DFT results

formula	symmetry	functional	result
AlIn₂Mg₃	Cmmm, #65	r²SCAN	partial DOS of In 5s states at EF per eV and In atom 0.089; partial DOS of In 5p states at EF per eV and In atom 0.43; partial DOS of Al 3p states at EF per eV and Al atom 0.41
Al₄Ag₄Mg₃	Immm, #71	r²SCAN	electronic density of states at the Fermi level N(EF) 0.26 per eV per atom
RhBaAs₂	Cmcm, #63	r²SCAN	Vzz(Ba) 1.32 ×10²¹ V/m²; Ba quadrupolar asymmetry parameter ηQ 0.07; Ba quadrupolar coupling constant CQ (absolute value) 7.50 MHz; frequency of the uppermost Ba NQR line 3.76 MHz; Vzz(Rh) 4.00 ×10²¹ V/m²; Rh quadrupolar asymmetry parameter ηQ 0.68
Al₅Pt₃Ba	Cmcm, #63	r²SCAN	bandwidth of hyperbolic dispersion 0.00 eV; average interband ε₂ between 800 and 2500 nm 36